Computed values

1. delafossite PdCoO2(11-20) surface, 5.6 Å film: DFT (LDA) ⟨dNN⟩ 1.852 Å, slab thickness between the outermost nuclei 4.125 Å, separation of the closest pair of atoms 1.805 Å
2. beta-tin Si(110) surface [I4_1/amd, #141], 8.5 Å film: DFT (PBE) ⟨dNN⟩ 2.439 Å, slab thickness between the outermost nuclei 6.656 Å, separation of the closest pair of atoms 2.419 Å
3. HfZrSe4 [C2/m, #12], nanosheet, 1 layer: PBE+D3(BJ) ⟨dNN⟩ 2.677 Å, thickness between the outermost atoms 3.183 Å, lattice parameter a 3.743 Å, b lattice parameter 6.475 Å
4. hexagonal WC(11-20) surface [P-6m2, #187], 8.8 Å film: DFT (PBE) ⟨dNN⟩ 2.137 Å, slab thickness between the outermost nuclei 7.096 Å, separation of the closest pair of atoms 2.044 Å
5. WMo2(010) surface [Cmmm, #65], 20.0 Å film: DFT (PBEsol) ⟨dNN⟩ 2.683 Å, slab thickness between the outermost nuclei 17.62 Å, separation of the closest pair of atoms 2.633 Å
6. corundum-type Ti2O3 [R-3c], (0001) surface, 4.6 Å film: DFT (PBEsol) ⟨dNN⟩ 1.866 Å, slab thickness between the outermost nuclei 2.735 Å, separation of the closest pair of atoms 1.830 Å
7. Ta2V(110) surface [I4/mmm, #139], 9.0 Å film: DFT (PBEsol) ⟨dNN⟩ 2.604 Å, slab thickness between the outermost nuclei 6.549 Å, separation of the closest pair of atoms 2.590 Å
8. MgZnTe2 [Pmn21], (100) surface, 4.5 Å film: DFT (PBE) ⟨dNN⟩ 2.635 Å, slab thickness between the outermost nuclei 2.799 Å, separation of the closest pair of atoms 2.592 Å
9. PdAu4(001) surface [C2/m, #12], 12.0 Å film: DFT (PBEsol) ⟨dNN⟩ 2.776 Å, slab thickness between the outermost nuclei 10.50 Å, separation of the closest pair of atoms 2.753 Å
10. SbBN2 [R3m], (11-20) surface, 8.6 Å film: DFT (PBEsol) (remark: doubtful: the cells may differ in a second way, such as a distortion that only some of them made, so their differences needn't come from the stated change) ⟨dNN⟩ 1.678 Å, slab thickness between the outermost nuclei 8.746 Å, separation of the closest pair of atoms 1.419 Å
11. WGeSi(110) surface [I4mm, #107], 4.6 Å film: DFT (PBEsol) ⟨dNN⟩ 2.530 Å, slab thickness between the outermost nuclei 2.931 Å, separation of the closest pair of atoms 2.479 Å
12. Sn3S2Se4 [Cm], sheet, 2 layers: PBE+D3(BJ) ⟨dNN⟩ 2.654 Å, thickness between the outermost atoms 9.212 Å, mean interlayer spacing ⟨d⟩ 5.970 Å